Calculated properties

CaAl₂TiO₆ (R3, No. 146) by r²SCAN (remark: doubtful) => me* 5.21 m_0
SrHfP₂O₈ (C2/m, No. 12) by MACE-MPA-0 (machine-learned potential) => Voigt–Reuss–Hill shear modulus 39.19 GPa, VRH-averaged elastic modulus E 97.21 GPa, Poisson's ratio (Voigt–Reuss–Hill average) 0.240, polycrystalline P-wave velocity 5.127 km s⁻¹, transverse wave speed cT in a polycrystalline solid 2.997 km s⁻¹, Debye characteristic temperature from elastic data 406.1 K
Ba₃Sr₃P₃ICl₂ (Cm, No. 8) by vdW-DF-cx => theoretical direct gap Eg,dir 1.706 eV
ordered Mg₀.₅Zn₀.₅Se (P4̄m2, No. 115), +2.25% biaxial strain in the (001) plane by GGA-PBEsol => volume 25 Å^3/atom